Calculated properties

An ordered monolayer of the alcohol C4H10O (R-OH → RO* + H*, R = butyl, H* on a surface anion) on clean monoclinic HfO2(001) was studied in BEEF-vdW on rev-vdW-DF2 geometries (remark: this kind of calculation missed its lab check), where its packing density with the lower energy per molecule (2.53 vs. 3.79) equals 2.53 molecules/nm².
An ordered monolayer of the carboxylic acid C7H5F9O2 (R-COOH → RCOO* + ½ H2, R = 1H,1H,2H,2H-perfluorohexyl) on bare Cu(111) was studied in r2SCAN+rVV10 on rev-vdW-DF2 geometries (remark: this kind of calculation missed its lab check), where its grafting density σ with minimum energy per molecule (σ = 2.6, 3.04 or 3.64) equals 3.64 molecules/nm².